crystal & symmetry & theory & remark & E$_{form}$ [eV atom⁻¹] \\
\hline
Ag$_{3}$BaGe & I4mm, No. 107 & DFT-LDA & - & -0.25 \\
ordered Zr$_{0.5}$Ti$_{0.5}$V$_{5}$ & C2/m, No. 12 & hybrid DFT (HSE06) & - & 0.11 \\
SnHg$_{2}$GeAs$_{4}$ & I-4, No. 82 & hybrid DFT (HSE06) & - & -0.06 \\
Zn$_{4}$AgIr$_{2}$ & Cmmm, No. 65 & BLYP & doubtful: it includes the strain energy of another functional's geometry & -0.17 \\
LiAu$_{4}$Ni & P4/mmm, No. 123 & SevenNet-l3i5 (machine-learned potential) & - & -0.11 \\
Cu$_{2}$BeSiTe$_{4}$ & I-42m, No. 121 & DFT-LDA & doubtful: it includes the strain energy of another functional's geometry & -0.10 \\
Ga$_{2}$AgPSe$_{2}$ & I-4m2, No. 119 & DFT (r2SCAN) & - & -0.51 \\
MoPt & P21/m & DFT (r2SCAN) & - & -0.19 \\